Computed values

NH2-covered SiO2(101) in the α-cristobalite phase with an areal density of 4.9 NH2/nm², reaction NH2* + BuSH → SBu* + NH3 (BuSH = butanethiol), 1.63 nm² cell; ωB97M-V//r2SCAN+rVV10 (remark: not checked against measurements; the slab has a lower form; the surface is metastable, as it has a lower form); ΔE_rxn (separated reactants → separated products) -0.02 eV